{"compound": "HfMg", "space_group": "Cmcm", "method": "PET-OMAD-S (machine-learned potential)", "frequency of the lowest Γ-point optical mode (negative values denote imaginary frequencies) [cm^-1]": -25.56}